Calculated properties

Calculations on a Zn atom (bonded to 4 O; 3.31 Å from the defect) at an O vacancy (charge 0; the missing O was bonded to 1 In and 3 Zn; nearest metals In at 1.7 Å, Zn at 1.7 Å, Zn at 1.7 Å, Zn at 2.6 Å and Zn at 3.3 Å) in amorphous In-Zn-O with In:Zn = 1:1 with HSE06 on r2SCAN geometries (remark: such values missed their lab check; a learned potential made the glass) yield a nuclear quadrupole coupling constant C_Q of ⁶⁷Zn of 26.0 MHz.
Calculations on a Zn atom (bonded to 4 O; 2.69 Å from the defect) (the higher in coupling of 2 such) at an O vacancy holding one H (charge +1; as H on metal; the missing O was bonded to 2 In and 1 Zn; nearest metals Zn at 1.8 Å, In at 2.1 Å, Zn at 2.7 Å, In at 2.7 Å and Zn at 2.9 Å) in amorphous In-Zn oxide (In:Zn = 1:3) with HSE06 on r2SCAN geometries (remark: such values missed their lab check; a learned potential made the glass; includes a lasting rearrangement of the glass) yield a nuclear quadrupole coupling constant C_Q of ⁶⁷Zn of 16.1 MHz.
Calculations on a Zn atom (bonded to 4 O and 1 H; to 4 O without the defect; 2.03 Å from the defect) at an O vacancy holding one H (charge +1; as H on metal; the missing O was bonded to 2 Ga and 1 Zn; nearest metals Ga at 1.7 Å, Ga at 1.9 Å, Zn at 2.0 Å, In at 3.2 Å and Zn at 3.4 Å) in a-InGaZnO (In:Ga:Zn = 1:1:2) with LAK on r2SCAN geometries (remark: such values missed their lab check; a learned potential made the glass) yield a nuclear quadrupole coupling constant C_Q of ⁶⁷Zn of 14.7 MHz.
Calculations on a Zn atom (bonded to 4 O; 3.49 Å from the defect) at an O vacancy holding one H (charge -1; as H on metal; the missing O was bonded to 1 In and 3 Zn; nearest metals Ga at 1.5 Å, In at 1.8 Å, Zn at 2.5 Å, Zn at 2.6 Å and Zn at 3.3 Å) in amorphous In-Ga-Zn oxide (In:Ga:Zn = 1:1:4) with LAK on r2SCAN geometries (remark: such values missed their lab check; a learned potential made the glass; metals trap two of the electrons, and in HSE06 such forms are almost never as stable as charge +1) yield a nuclear quadrupole coupling constant C_Q of ⁶⁷Zn of 14.1 MHz.